{"formula": "bilayer of WSiGeN4 (N-Si-N-W-N-Ge-N from the bottom) on WSiGeN4 (N-Ge-N-W-N-Si-N from the bottom) sliding from AbBcBbA BcCaCcB to AbBcBbA CaAbAaC stacking", "case": "stacking written from the bottom layer up, anion sites capitalized", "xc": "optB86b-vdW", "remark": "the same calculation in r2SCAN+rVV10 missed its lab check", "shear domain wall thickness in the FK model [nm]": 6.76}